## an isolated pair of neutral Y and Tl atoms, lowest electronic state found, head-on collision, by centre-of-mass energy
scalar-relativistic ωB97M-V results
remark: not checked against measurements; lacks spin-orbit coupling, which matters here
r_min at 1 eV: 2.321 angstrom
r_min at 3 eV: 2.149 angstrom
r_min at 10 eV: 1.866 angstrom
r_min at 30 eV: 1.569 angstrom
r_min at 100 eV: 1.247 angstrom

## amorphous Ga-Zn oxide (Ga:Zn = 1:2), O atom (bonded to 4 Zn; 3.16 Å from the defect) at an O vacancy holding one H (charge +1; as H on metal; the missing O was bonded to 1 Ga and 3 Zn; nearest metals Ga at 1.8 Å, Zn at 1.9 Å, Zn at 2.4 Å, Zn at 3.0 Å and Zn at 3.2 Å)
r2SCAN meta-GGA results
remark: not checked against measurements; a learned potential made the glass; without the cell's charged background, about 0.2 eV higher per unit of positive charge; with the core hole its sign may differ
initial-state contribution to the O 1s binding energy shift from the average over O atoms in the defect-free film: -0.17 eV
change in the atom's initial-state O 1s binding energy on introducing the defect: 0.00 eV

## indium zinc oxide (amorphous, 5 In per 1 Zn), O atom (of those within 4 Å) whose 1s level changes most at an O vacancy (charge 0)
r2SCAN meta-GGA results
remark: such values missed their lab check; a learned potential made the glass; most sites may ionize in a larger cell; some sites aren't minima in HSE06; some sites include a lasting rearrangement of the glass
mean absolute ¹⁷O NQCC (C_Q) of 6 oxygen sites: 3.90 MHz
lowest absolute value of C_Q(¹⁷O) across 6 sites: 0.65 MHz
maximum absolute nuclear quadrupole coupling constant C_Q of oxygen-17 among 6 sites: 5.48 MHz
standard deviation (1σ) of the magnitude of the ¹⁷O quadrupolar coupling constant C_Q over 6 sites: 1.82 MHz

## bare Ru(0001), reaction [C6H5N]H* + RuCp2 → [C6H5N]Ru(C5H5)* + CpH (RuCp2 = bis(cyclopentadienyl)ruthenium) at a full inhibitor layer of aniline (bound by aniline → C6H6N* + ½ H2; 1.9 per nm²), 1.57 nm² cell
optB88-vdW//r2SCAN+rVV10 results
remark: not checked against measurements
E_TS relative to the separated reactants: 1.57 eV
activation energy from the adsorbed state: 2.54 eV
adsorbed-product state energy with respect to the isolated reactants: 0.77 eV
reaction energy including product desorption, relative to the separated reactants: -0.18 eV

## the gas-phase reaction BMe2Et → BHMe2 + C2H4
ωB97M-V results
imaginary frequency of the transition state (absolute value): 264 1/cm
r‡(C···H), breaking: 1.860 angstrom
r‡(B···C), breaking: 1.861 angstrom
d(B-H) of the forming bond in the transition state: 1.231 angstrom

## Ge, Ge vacancy next to a F interstitial defect, at the measured lattice, charge -2, spin 1/2, about C1 symmetry, nucleus: Ge with 4 Ge at 2.45 to 2.46 Å, 2.46 Å from the atom with the most spin
DD-PBE0 on HSE06 geometries results
remark: probably depends on the cell's size; sensitive to the k-mesh
integrated spin magnetization in the atom's Voronoi volume: 0.038 electrons

## Si-Br acid hydrolysis of Si(SiH3)3-Br with H3O⁺ (halogen-etched Si cluster model, aqueous), 3 further explicit waters, etchant at 1 mol/L, associative path
ωB97M-V/SMD//B3LYP-D4 results
remark: this method missed its lab check; a structure keeps a stray imaginary mode; probably too high, as the hydronium must stay beside the bond
free energy of the pre-reaction complex with respect to the isolated reactants at 25 °C: 32.2 kJ mol⁻¹

## ligand-transfer intermediate in the gas-phase reaction Al(C2H5)3 + BH3 → AlH(C2H5)2 + BH2CH2CH3, singlet, with both the old and the new bonds
PBE0-D3(BJ)//ωB97X-D3(BJ) results
remark: not checked against measurements
H(298 K) − ΣH(free reactants, 298 K): -163.7 kJ mol⁻¹

## gaseous Co(dmamp)2, dmamp: 1-dimethylamino-2-methyl-2-propoxo
ωB97M-V//PBE0-D3(BJ) results
ground-state spin multiplicity: 2

## non-crystalline InGaZnO4, In atom (neighbours O at 2.12, 2.19, 2.19, 2.21 and 2.28 Å; H at 1.79 Å; nearest metal Ga at 2.96 Å; 1.79 Å from the defect) at interstitial H (charge -1; as H on metal; nearest metals In at 1.8 Å, In at 1.8 Å, Ga at 2.7 Å, Ga at 3.1 Å and In at 3.2 Å)
r2SCAN meta-GGA results
remark: such values missed their lab check, which had only other elements; a learned potential made the glass; usually not the lowest form at this charge
¹¹⁵In NQCC (C_Q): -199 MHz
electric field gradient asymmetry parameter: 0.65

## gas-phase reaction Mo(NMe2)4 + NH3 → Mo(NH2)(NMe2)3 + HNMe2
r2SCAN-D4//PBE0-D3(BJ) results
remark: not checked against measurements
heat of reaction at 298 K (ΔH, negative if exothermic): 23.6 kJ mol⁻¹

## indium gallium oxide (amorphous, 3 In per 1 Ga), Ga atom (neighbours O at 1.87, 1.91, 1.95, 1.95 and 2.04 Å; nearest metal In at 2.99 Å; 2.52 Å from the defect) at interstitial H (charge +1; as a hydroxyl; nearest metals Ga at 2.4 Å, In at 2.5 Å, Ga at 2.5 Å, In at 2.6 Å and In at 3.3 Å)
LAK ΔSCF on r2SCAN geometries results
remark: not checked against measurements; a learned potential made the glass; without the cell's charged background, about 0.2 eV higher per unit of positive charge
Ga 2p XPS binding energy shift vs. the mean over Ga atoms in the defect-free film: 0.00 eV

## gas-phase reaction Cr(Me-amd)3 + H2O → Cr(OH)(Me-amd)2 + HMe-amd, Me-amd: N,N'-dimethylacetamidinato
transition-state theory on PBE0-D3(BJ) results
remark: not checked against measurements; the saddle lies below the separated products; a lower saddle may have been missed; the barrier from the reactants' complex may be much higher
log10 of the rate per molecule in s⁻¹ at a co-reactant partial pressure of 100 Pa and 200 °C: -2.1
log10 of the rate per molecule in s⁻¹ at a co-reactant partial pressure of 100 Pa and 300 °C: -1.5
log10 of the rate per molecule in s⁻¹ at a co-reactant partial pressure of 100 Pa and 400 °C: -1.1

## amorphous WO3 with 4.1 OH per nm² (a model of tungsten's native oxide), reaction O-[C5H13O2Si]* + Hf(NMe2)4 → O-Hf(NMe2)3* + [C5H13O2Si]NMe2 (Hf(NMe2)4 = tetrakis(dimethylamido)hafnium) at a full inhibitor layer of trimethoxy(propyl)silane (bound by Si(nPr)(OMe)3 + H* → SiC5H13O2* + CH4O; 2.0 per nm²), 1.46 nm² cell
optB88-vdW//r2SCAN+rVV10 results
remark: not checked against measurements; from a constrained structure, not a true saddle; its electronic state is in doubt; one patch of a glass that a learned potential made
activation energy from the adsorbed state: 2.18 eV

## alpha-Ga2O3 [R-3c], Fe-for-Ga substitution, neutral, 5 unpaired electrons, 1e20 defects/cm³
PBEsol (partly with r2SCAN force constants) + T-matrix and Boltzmann transport results
remark: the same calculation in r2SCAN missed its lab check; leaves out scattering by the defect's spin or reorientation
average phonon-defect scattering rate at 1.5 THz due to the mass difference only: 0.011 ns⁻¹
average phonon-defect scattering rate at 2 THz due to the mass difference only: 0.039 ns⁻¹
average phonon-defect scattering rate at 3 THz due to the mass difference only: 0.28 ns⁻¹
average phonon-defect scattering rate at 4 THz due to the mass difference only: 2.0 ns⁻¹
average phonon-defect scattering rate at 6 THz due to the mass difference only: 4.5 ns⁻¹
average phonon-defect scattering rate at 8 THz due to the mass difference only: 6.1 ns⁻¹

## reaction Nb(CH3)3Cl2(g) + Si3H8(g) → NbSi2(s) + SiCl2(g) + 5/2 H2(g) + 3 CH4(g)
RPBE//rev-vdW-DF2 results
remark: this method missed its lab check, putting depositions too far uphill
electronic energy change of the reaction, ΔE: -3.33 eV
reaction free energy ΔG(T = 200 °C, p_i = 1 bar for each gas): -5.42 eV
reaction free energy ΔG(T = 300 °C, p_i = 1 bar for each gas): -5.86 eV
reaction free energy ΔG(T = 400 °C, p_i = 1 bar for each gas): -6.29 eV

## bare RuAl(110), N atom (in N2; bonded to N, and to Ru of the surface) of reacted N2O (split into N2 (on Ru) and O (on Al and Ru)), coverage 1.00 per nm²
PBEsol ΔSCF on r2SCAN+rVV10 geometries results
remark: its lab check passed, but had no case like this; other products may be lower
N 1s BE (vs. E_F, one-point calibration to experiment): 400.32 eV

## amorphous Si3N4 surface with 4.3 NH2 nm⁻² and 4.3 NH nm⁻², reaction N-H* + Hf(MeCp)2Me(OMe) → N-Hf(MeCp)2(OMe)* + CH4 (Hf(MeCp)2Me(OMe) = methoxo(methyl)bis(methylcyclopentadienyl)hafnium) at a full inhibitor layer of acetic acid (bound by AcOH + NH2* → C2H3O2* + NH3; 4.3 per nm²), less one molecule per cell,, 1.16 nm² cell
rev-vdW-DF2//r2SCAN+rVV10 results
remark: not checked against measurements; a spectator ligand has slipped on or left its metal; its edge-sharing tetrahedra may be unusually reactive; one patch of a glass that a learned potential made; the slab has a lower form
E_TS relative to the separated reactants: 1.26 eV
activation energy from the adsorbed state: 2.21 eV
inhibitor-induced shift in transition-state energy (inhibited minus uninhibited surface, each at its best site): 1.08 eV
adsorbed-product state energy with respect to the isolated reactants: -0.78 eV
reaction energy including product desorption, relative to the separated reactants: -0.79 eV

## (111) surface of cubic bixbyite In2O3, initially clean, after substitution of 2 Br for each of 3.4 O atoms per nm², 1.78 nm² cell
rev-vdW-DF2//r2SCAN+rVV10 results
remark: a rebuilt layer, which a real surface needn't reach
vacuum level offset between the modified and unmodified surfaces (modified minus unmodified), referenced to the bulk-like region of the slab: 0.93 eV

## amorphous Si46N32C26H28 (SiCN:H, [H] = 21 at.%), one Ne atom, at one cell's bottleneck, in a ring of 8 Si, 4 C and 4 N atoms, centred 1.64 Å from the nearest atom of the undisturbed glass, closest contact Ne to H 1.97 Å
PBE0-D3(BJ) on r2SCAN+rVV10 geometries results
remark: not checked against measurements; the glass is a bond-switching model; the top is approximate, as no saddle converged
overall permeation barrier along the optimal minimum-energy path (MEP) through the glass, referenced to the isolated gas species: 0.77 eV
energy barrier for diffusion along the easiest path through the glass (highest point minus lowest-energy site): 0.87 eV

## gas-phase protonolysis TS for MoO2F2 + HI → MoO2FI + HF, singlet path
ωB97X-D3(BJ) results
magnitude of ν_imag: 800 1/cm
sum of Hirshfeld charges on the atoms of the first reactant: -0.14 e

## amorphous multicomponent oxide with In, Ga and Zn cations in a mole ratio of 10:1:1, Ga atom (bonded to 5 O at 1.90 to 1.97 Å), defect-free, quenched sample 3
HSE06 on r2SCAN geometries results
remark: such values missed their lab check; a learned potential made the glass
nuclear quadrupole coupling constant C_Q of ⁷¹Ga: 15.2 MHz

## wurtzite-type GaN with gadolinium substituted on 8.33% of the cation sites, (0001) film at -3% biaxial strain, one quasi-random Ga44Gd4N48 cell
DFT (PBEsol) results
remark: not checked against measurements
longitudinal sound velocity v_33^D: 7.51 km s⁻¹

## Si(111), with one H on each top Si atom, etch step (*Si)3SiH + HBr(g) → (*Si)3SiBr + H2(g) (HBr replacing H), 1.15 nm² cell
RPBE//r2SCAN+rVV10 results
remark: not checked against measurements
adsorption energy E_ads prior to reaction, with negative values for exothermic adsorption: 0.05 eV
reaction energy at infinite separation of both reactants and products: -0.69 eV
energy of reaction from the isolated reactants to the adsorbed products, without desorption: -0.69 eV
desorption energy of the volatile product: -0.01 eV